Within DFT-PBEsol, the V_P^0 defect in Zr4PN2 (#63) (28-atom supercell, referenced to the pure elements) is found to have a formation energy of 3.4 eV.
the CuAg4 (110) surface (#123) (8.0 Å slab) was studied in r²SCAN+rVV10 (remark: doubtful), where its density of states within about 0.2 eV of the Fermi level equals 0.261 states/eV per atom.
Sb substituting for Te (next to 3 Hg and 1 Zn) in Hg2Zn2S3Te (Pm) (1 in 4) was studied in DFT-HSE06, where its calculated gap between filled and empty levels equals 0.000 eV.
Within PBEsol+D3, a sheet of CdAt2 (R-3m) (3 layers) is found to have a hole mass (harmonic mean over directions) of 0.536 m_e.
Within DFT-r2SCAN, the F_N defect in Al6C3N2 (#166) (sublattice concentration 1/8) (remark: doubtful: the result may have an error that comes from the set-up or the analysis) is found to have a mean distance from the doped site to its 4 nearest neighbours of 2.108 Å.
Within DFT-HSE06, the B_Si defect in RuOsTiSi (#216) (sublattice concentration 1/8) is found to have a calculated widest gap near the Fermi level of 0.568 eV and a calculated gap between filled and empty levels of 0.000 eV.
Within vdW-DF2, the (10-10) surface of BaO (P63/mmc) (3.9 Å film) is found to have a calculated band gap of 1.4 eV. As measured, bulk BaO (Fm-3m) has a band gap of 4.2 eV (single crystal).
the Zn2PtZr (110) surface (#216) (4.5 Å slab) was studied in DFT-r2SCAN, where its density of states within about 0.2 eV of the Fermi level equals 0.822 states/eV per atom.